DFT results

## gas-phase reaction BiH2(tBu) → BiH + isobutane
PBE0-D3(BJ) results
remark: not checked against measurements; the products need a change of spin
ΔH‡_298K for a single step: 141.3 kJ mol⁻¹
activation entropy ΔS‡ at T = 298 K and p = 1 bar for a single step: 4 J/(mol K)